r²SCAN+U gives La2AlCrO6 in C2/m (at 300 K) a lattice thermal conductivity along the a axis within a single 100 nm grain of 3.8 W/m-K, a lattice thermal conductivity along the b axis within a single 100 nm grain of 4.9 W/m-K and a lattice thermal conductivity κ_L of an individual 100 nm crystallite along the c axis of 4.6 W/m-K.
r2SCAN predicts that Al₅As₃S₃ in Pmm2, orthorhombic (at 300 kelvin) has a lattice thermal conductivity along the a axis within a single 100 nm grain of 15 W/m-K, a lattice thermal conductivity along the b axis within a single 100 nm grain of 4.8 W/m-K and a lattice thermal conductivity κ_L of an individual 100 nm crystallite along the c axis of 6.9 W/m-K.
r2SCAN predicts that ZnPtF₆ in R3̄, rhombohedral (at 600 kelvin) has a lattice thermal conductivity along the a axis within a single 100 nm grain of 2.6 W/m-K, a lattice thermal conductivity along the b axis within a single 100 nm grain of 2.6 W/m-K and a lattice thermal conductivity κ_L of an individual 100 nm crystallite along the c axis of 3.5 W/m-K.
r²SCAN+U predicts that Mn₇SiO₁₂ in I4₁/acd, tetragonal (at 600 kelvin) has a lattice thermal conductivity along the a axis within a single 100 nm grain of 1.8 W/m-K, a lattice thermal conductivity along the b axis within a single 100 nm grain of 1.8 W/m-K and a lattice thermal conductivity κ_L of an individual 100 nm crystallite along the c axis of 2.0 W/m-K.